Ba4Zr3SnO12 (Im-3m)
functional: MACE-MPA-0 (machine-learned potential)
bulk modulus B_0: 144 GPa

MoReSe4, sheet, +1.6% uniaxial strain in its plane, at right angles to a shortest lattice vector, other dimensions held
functional: DFT (PBEsol)
electron work function: 4.43 eV

BaAlGaO3Cl2 (P-62c)
functional: DFT (PBEsol)
CBM effective mass: 0.36 m0

WNb₂ (P3̄m1, No. 164), +1% equibiaxial strain in (0001)
functional: DFT (PBE)
unit cell dimension a: 4.647 Å
lattice parameter c: 2.790 Å
density ρ: 11.76 g cm⁻³
average nearest-neighbor distance ⟨d_NN⟩: 2.790 Å
shortest center-to-vertex distance in the Nb coordination polyhedron: 2.790 Å
longest center-to-vertex distance in the Nb coordination polyhedron: 2.841 Å